Compound; Symmetry; System; Method; Remark; Result
monoclinic HfO2; P21/c; Ti on Hf's site next to interstitial H, charge 0, spin 1/2, about C1 symmetry, nucleus: O with 1 Ti at 2.09 Å and 3 Hf at 2.12 to 2.22 Å, 2.09 Å from the atom with the most spin; r2SCAN on HSE06 geometries; -; "eQV_zz/h at the ¹⁷O nucleus 0.72 MHz; net unpaired spin inside the atomic Voronoi polyhedron 0.025 electrons"
wurtzite ZnO; P63mc; N on O's site next to a vacancy of Zn, charge -2, spin 1/2, about Cs symmetry, nucleus: O with 3 Zn at 1.88 to 1.89 Å, 3.6 Å from the atom with the most spin, mean of 2 alike; r2SCAN on HSE06 geometries; -; "eQV_zz/h at the ¹⁷O nucleus 4.16 MHz; net unpaired spin inside the atomic Voronoi polyhedron 0.006 electrons"
InGaZnO4; P2/m, #10; Mg_Zn-O_i pair, Ga and Zn ordered in rows, charge +1, spin 1/2, about Cs symmetry, nucleus: O with 1 O at 1.33 Å, 1 Mg at 2.12 Å and 1 In at 2.23 Å, part of the defect and with the most spin, mean of 2 alike; DD-PBE0 on HSE06 geometries; the sign means little, as η is near 1; eQV_zz/h at the ¹⁷O nucleus 14.2 MHz
low quartz (SiO2); -; B_Si-Ge_Si pair, charge +1, spin 1, about C1 symmetry, nucleus: O with 1 B at 1.46 Å and 1 Si at 1.69 Å, with the most spin; r2SCAN on HSE06 geometries; HSE06, which gave the structure, may spread the hole too far; "eQV_zz/h at the ¹⁷O nucleus 8.56 MHz; net unpaired spin inside the atomic Voronoi polyhedron 0.482 electrons"
alpha-Al2O3; R-3c, #167; point defect Sb_Al, charge +1, spin 1/2, about C3 symmetry, nucleus: O with 4 Al at 1.84 to 2.00 Å, 4.2 Å from the atom with the most spin, mean of 3 alike; r2SCAN on HSE06 geometries; "this charge is never the stable one; the sign means little, as η is near 1"; eQV_zz/h at the ¹⁷O nucleus 2.01 MHz
ordered Hf0.5Zr0.5O2; Pc, #7; point defect Si_Hf, polar orthorhombic phase, Hf and Zr in alternate (001) planes, charge -1, spin 1/2, about C1 symmetry, nucleus: O with 2 Zr at 2.08 to 2.13 Å and 1 Hf at 2.15 Å, 2.64 Å from the atom with the most spin; r2SCAN on HSE06 geometries; -; "eQV_zz/h at the ¹⁷O nucleus -1.05 MHz; net unpaired spin inside the atomic Voronoi polyhedron 0.045 electrons"
baddeleyite (ZrO2); -; point defect V_Zr, charge -1, spin 1/2, about C1 symmetry, nucleus: O with 1 O at 1.31 Å and 2 Zr at 2.20 to 2.39 Å, 1.31 Å from the atom with the most spin; r2SCAN on HSE06 geometries; the state is in doubt; "eQV_zz/h at the ¹⁷O nucleus -13.8 MHz; net unpaired spin inside the atomic Voronoi polyhedron 0.327 electrons"
hafnon (HfSiO4); -; point defect N_O, charge +2, spin 1/2, about C1 symmetry, nucleus: O with 1 N at 1.41 Å, 1 Si at 1.77 Å and 2 Hf at 2.46 to 2.49 Å, 1.41 Å from the atom with the most spin; r2SCAN on HSE06 geometries; a lower, rearranged state exists; "eQV_zz/h at the ¹⁷O nucleus -12.9 MHz; net unpaired spin inside the atomic Voronoi polyhedron 0.068 electrons"
bixbyite In2O3; Ia-3, #206; Ge_In-F_i pair, charge +1, spin 1/2, on the In site with 6 O at a mean 2.18 Å, about C1 symmetry, nucleus: O with 1 Ge at 1.89 Å and 2 In at 2.29 to 2.37 Å, with the most spin; r2SCAN on HSE06 geometries; a lower, rearranged state exists; "eQV_zz/h at the ¹⁷O nucleus -10.4 MHz; net unpaired spin inside the atomic Voronoi polyhedron 0.742 electrons"
rutile GeO2; -; N_O-V_O pair, charge +2, spin 1/2, about C2v symmetry, nucleus: O with 3 Ge at 1.87 to 1.90 Å, 5.15 Å from the atom with the most spin, mean of 4 alike; r2SCAN on HSE06 geometries; -; "eQV_zz/h at the ¹⁷O nucleus 7.85 MHz; net unpaired spin inside the atomic Voronoi polyhedron 0.002 electrons"
rutile TiO2; P4_2/mnm, #136; point defect V_Ti, charge -1, spin 1/2, about C1 symmetry, nucleus: O with 3 Ti at 1.95 to 1.97 Å, 3.45 Å from the atom with the most spin; r2SCAN on HSE06 geometries; "this charge is never the stable one; the state is in doubt"; "eQV_zz/h at the ¹⁷O nucleus 1.50 MHz; net unpaired spin inside the atomic Voronoi polyhedron 0.022 electrons"
beta-Ga2O3; C2/m, #12; F_O-V_Ga pair, charge 0, spin 1, on the Ga site with 4 O at a mean 1.84 Å and the O site with 3 Ga at a mean 1.91 Å, about C1 symmetry, nucleus: O with 3 Ga at 1.87 to 2.01 Å, 3.18 Å from the atom with the most spin; HSE06; the sign means little, as η is near 1; "eQV_zz/h at the ¹⁷O nucleus -5.70 MHz; η_Q 0.92"
hexagonal La2O3; P-3m1, #164; point defect V_O, charge +1, spin 1/2, on the O site with 6 La at a mean 2.73 Å, about D3d symmetry, nucleus: O with 6 La at 2.69 to 2.76 Å, 5.11 Å from the atom with the most spin, mean of 2 alike; r2SCAN on HSE06 geometries; -; "eQV_zz/h at the ¹⁷O nucleus 0.49 MHz; net unpaired spin inside the atomic Voronoi polyhedron 0.000 electrons"